{"formula": "α-quartz SiO2(0001) with 9.7 geminal silanols per nm²", "case": "etch step (*O)2Si(OH)2 + H3PO4(g) → (*O)Si(OH)2(OPO(OH)2) + *OH (H3PO4 breaking the Si-O back bond), 1.44 nm² cell", "xc": "transition-state theory on HSE06-D3(BJ)//r2SCAN+rVV10 with a CCSD(T) cluster correction", "remark": "r2SCAN+rVV10 missed its lab check on barriers", "log10 reaction rate (s⁻¹ per free site, from gas, 1 Torr, 250 °C)": -11.1, "log10 reaction rate (s⁻¹ per free site, from gas, 1 Torr, 600 °C)": -7.0, "log base 10 of the per-second reaction rate constant of the adsorbed species at 25 °C": -22.4, "log base 10 of the per-second reaction rate constant of the adsorbed species at 250 °C": -8.0, "log base 10 of the per-second reaction rate constant of the adsorbed species at 600 °C": -0.3}
{"formula": "Si(100)-(2×1), with one H on each dimer atom", "case": "etch step (*Si)2(*SiH)SiH + Br2(g) → (*Si)2SiHBr + *SiHBr (Br2 breaking the Si-Si dimer bond), 1.18 nm² cell", "xc": "transition-state theory on r2SCAN+rVV10", "remark": "this method missed its lab check on barriers; a lower path may exist", "log10 of the rate per empty site in s⁻¹ for gas-phase reactant at 1 Torr crossing the barrier at 25 °C": 0.7, "log10 of the rate per empty site in s⁻¹ for gas-phase reactant at 1 Torr crossing the barrier at 250 °C": 1.4, "log10 of the rate per empty site in s⁻¹ for gas-phase reactant at 1 Torr crossing the barrier at 600 °C": 1.9, "log10 of the kinetic constant in s⁻¹ for the adsorbed molecule passing over the barrier at 25 °C": 5.7, "log10 of the kinetic constant in s⁻¹ for the adsorbed molecule passing over the barrier at 250 °C": 8.6, "log10 of the kinetic constant in s⁻¹ for the adsorbed molecule passing over the barrier at 600 °C": 10.2}
{"formula": "Si₀.₅Ge₀.₅(100) (2×1) reconstruction with one Cl on each atom of the dimers", "case": "etch step (*Ge)(*GeCl)(*Si)SiCl + HCl(g) → (*GeCl)(*Si)SiCl2 + *GeH (HCl breaking the Si-Ge back bond), surface area of 1.22 nm² per cell", "xc": "transition-state theory on r2SCAN+rVV10", "remark": "this method missed its lab check on barriers; one random arrangement of the alloy", "log10 of the rate per empty site in s⁻¹ for gas-phase reactant at 1 Torr crossing the barrier at 25 °C": -21.2, "log10 of the rate per empty site in s⁻¹ for gas-phase reactant at 1 Torr crossing the barrier at 250 °C": -10.9, "log10 of the rate per empty site in s⁻¹ for gas-phase reactant at 1 Torr crossing the barrier at 600 °C": -5.3, "log10 of the kinetic constant in s⁻¹ for the adsorbed molecule passing over the barrier at 25 °C": -14.9, "log10 of the kinetic constant in s⁻¹ for the adsorbed molecule passing over the barrier at 250 °C": -3.7}